With DFT (PBEsol), we obtain for the (101) facet of tetragonal ZrAu (space group P4/mmm, No. 123) (9.8 Å thin film) a work function of 4.27 eV.